Relaxed structures from a DFT study of these cases:
- an O vacancy near the interface of amorphous SiO2 on amorphous InGaZnO4
- an O vacancy with added H near the interface of amorphous SiO2 on amorphous InGaZnO4

They can include metastable forms and reference structures, such as a clean host or a free molecule. Learned potentials proposed many of the starting structures, and made any amorphous part.

A periodic cell (Ga20In20O149Si35Zn20, charge +2), relaxed in HSE06:
244
Lattice="11 0 0 0 11 0 0 0 26.3236" pbc="T T T"
Si 9.418 9.902 0.134
O 6.963 1.772 0.213
O 7.744 9.735 0.247
O 4.875 3.517 0.415
O 2.319 1.971 0.502
Zn 0.603 5.669 0.469
O 1.646 7.491 0.511
Ga 6.49 0.086 0.627
O 9.818 0.34 0.622
Zn 9.025 2.022 0.6
In 5.45 5.468 0.823
O 9.683 5.901 0.888
O 10.063 8.77 1.119
O 6.764 7.055 1.314
In 8.721 7.283 2.022
Ga 0.774 8.461 2.008
In 1.944 1.067 2.23
O 9.034 3.15 2.174
O 1.004 4.667 2.168
O 6.213 10.864 2.39
O 4.439 5.309 2.652
Ga 10.637 3.61 2.869
Zn 2.763 4.243 2.871
O 0.837 10.275 2.889
O 2.352 8.208 3.029
O 3.535 10.801 3.107
O 6.048 2.82 3.203
O 10.696 7.327 3.161
Zn 5.061 9.478 3.184
O 0.429 2.009 3.295
Zn 7.89 2.422 3.504
O 3.117 2.459 3.551
Zn 3.617 6.896 3.629
O 8.118 8.503 3.695
Ga 5.684 4.508 3.815
In 4.992 1.209 3.905
Zn 7.496 10.315 3.914
O 7.16 5.582 3.982
Ga 2.257 9.783 4.063
Zn 0.636 5.915 4.156
O 5.077 7.948 4.294
O 8.588 0.814 4.376
O 2.485 5.557 4.542
O 10.325 4.438 4.555
In 10.705 0.628 4.651
Zn 6.844 7.337 4.926
In 9.862 8.219 4.862
O 5.812 10.537 4.929
O 1.833 0.495 5.325
Ga 2.655 2.134 5.339
O 4.868 4.551 5.465
In 8.419 4.897 5.514
O 7.351 3.101 5.619
O 2.725 9.011 5.68
O 10.768 9.81 5.673
O 4.401 1.842 5.912
O 8.666 6.923 5.943
O 0.292 6.971 6.01
Zn 4.904 9.133 6.054
Ga 3.216 4.964 6.206
O 10.278 1.822 6.366
O 1.95 3.515 6.359
Zn 10.955 3.641 6.392
In 8.158 1.369 6.519
Ga 1.865 7.667 6.611
Ga 5.698 3.471 6.766
O 6.269 7.904 6.953
O 8.247 10.401 7.121
In 2.053 10.517 7.247
O 9.56 4.762 7.328
O 3.001 6.413 7.272
Ga 10.058 6.627 7.484
O 6.715 4.879 7.63
Zn 10.108 9.859 7.566
O 4.253 10.123 7.632
Ga 4.577 0.928 7.687
O 6.229 1.756 7.654
Ga 7.578 8.849 7.848
O 4.093 3.926 7.906
O 2.794 1.317 8.057
O 9.298 8.162 8.231
O 1.605 8.653 8.179
Ga 2.466 3.066 8.442
Zn 5.772 6.598 8.405
O 0.375 10.983 8.448
Zn 10.491 1.69 8.477
O 8.597 2.228 8.497
Ga 8.011 4.013 8.664
O 0.435 6.181 8.733
O 0.631 3.292 8.79
In 2.324 6.982 9.398
Ga 6.764 1.479 9.501
O 4.367 7.638 9.451
O 6.901 9.23 9.527
O 5.003 0.72 9.709
Ga 10.813 4.73 9.657
In 4.774 9.607 9.794
O 6.655 3.318 9.926
Zn 4.855 4.098 9.863
O 8.979 4.962 9.925
Zn 0.928 9.697 10.042
O 3.153 3.026 10.238
O 6.302 6.155 10.402
O 3.498 5.571 10.543
O 2.851 10.159 10.766
O 10.3 10.43 10.823
O 7.68 0.737 10.883
In 8.379 9.673 10.925
In 3.16 1.152 11.052
O 1.385 8.025 11.06
Ga 7.946 5.892 11.214
O 0.539 5.029 11.323
Ga 4.783 6.745 11.315
O 9.778 2.569 11.431
Zn 2.358 4.291 11.495
O 8.962 7.355 11.645
Ga 10.58 0.954 11.866
In 7.759 2.695 11.858
O 1.285 1.639 11.989
O 4.762 8.531 12.006
O 5.715 2.525 12.311
In 0.139 6.959 12.357
Zn 10.573 3.897 12.633
O 7.587 4.69 12.56
In 2.684 8.968 12.745
O 7.561 9.507 12.81
O 4.566 5.752 13.039
O 3.613 1.185 13.096
O 2.193 6.911 13.347
O 9.911 0.082 13.4
O 2.449 4.218 13.421
Si 5.136 1.589 13.532
Ga 5.743 9.245 13.517
O 10.214 5.56 13.646
Zn 8.494 7.93 13.556
O 5.934 0.174 13.652
Zn 7.905 0.24 13.712
O 10.386 8.428 13.687
O 1.339 10.172 13.765
In 5.972 4.288 13.901
Si 3.111 5.666 13.859
In 1.9 2.118 13.999
O 8.219 2.142 13.991
O 10.843 2.72 14.15
Si 10.805 9.918 14.16
O 6.615 7.809 14.388
O 4.056 9.299 14.474
O 5.177 2.595 14.761
Si 9.448 2.59 14.979
Si 9.726 5.513 15.192
O 3.401 5.694 15.439
O 8.613 6.702 15.399
O 9.071 4.075 15.518
O 6.328 5.37 15.531
Si 6.964 6.801 15.625
O 10.278 10.063 15.701
O 2.158 2.126 15.949
O 10.985 5.775 16.144
Si 4.009 9.761 16.052
O 9.657 1.576 16.21
O 5.35 10.628 16.287
O 2.721 10.618 16.483
O 7.845 10.79 16.608
Si 9.451 0.044 16.688
O 4.352 3.779 16.994
Si 3.551 5.155 16.962
O 6.581 7.489 17.03
O 4.115 8.487 17.024
Si 2.463 1.104 17.123
Si 6.433 0.229 17.305
O 6.27 1.832 17.43
O 2.059 5.016 17.579
Si 0.544 5.554 17.63
Si 5.161 7.547 17.815
Si 4.928 2.614 17.923
O 4.406 6.141 17.918
O 3.758 1.501 18.032
O 1.222 1.082 18.148
O 9.941 10.816 18.197
O 0.477 6.998 18.36
O 10.61 4.52 18.45
O 6.249 10.604 18.795
Si 10.936 0.781 19.036
O 5.542 8.117 19.282
O 10.061 2.103 19.373
O 5.312 3.283 19.355
Si 10.405 3.619 19.766
Si 0.972 7.405 19.825
O 2.437 8.095 19.754
Si 5.64 9.607 19.895
O 0.414 0.074 20.394
O 3.151 4.359 20.433
O 10.965 8.458 20.528
O 4.144 9.955 20.45
O 0.753 3.529 20.65
Si 4.717 4.059 20.613
O 9.238 4.277 20.71
O 1.105 6.09 20.75
O 5.384 5.515 20.909
Si 3.145 8.814 21.017
Si 1.752 4.672 21.145
O 6.538 9.623 21.248
Si 0.416 9.789 21.341
O 4.953 3.154 21.937
O 3.959 7.672 21.867
O 1.941 9.5 21.892
Si 4.997 6.464 22.155
O 6.233 0.965 22.341
Si 8.902 4.03 22.261
O 7.574 3.16 22.401
O 10.344 10.108 22.511
Si 6.367 10.413 22.64
O 1.943 4.695 22.746
O 6.409 7.085 22.661
Si 6.157 2.5 22.766
O 8.944 7.959 22.853
O 10.198 3.395 22.971
O 8.551 5.402 23.15
Si 7.854 6.881 23.312
O 4.401 5.52 23.355
Si 9.209 9.454 23.43
O 5.039 9.98 23.521
O 7.724 10.146 23.503
Si 2.99 4.932 23.936
O 5.87 2.622 24.347
Si 10.755 3.276 24.496
O 0.926 2.16 24.599
O 3.097 3.507 24.721
O 3.282 0.703 24.754
Si 4.049 10.268 24.792
O 2.502 6.173 24.896
O 7.659 6.996 24.925
O 9.775 9.476 24.938
O 3.054 8.978 25.035
O 0.084 4.765 25.099
Si 2.438 2.081 25.234
O 9.381 2.981 25.329
In 8.887 5.109 25.541
Si 2.894 7.502 25.755
Si 6.142 3.05 25.877
O 7.011 4.437 25.982
In 6.334 8.219 25.993
O 5.152 10.124 26.049
O 4.433 7.181 26.288
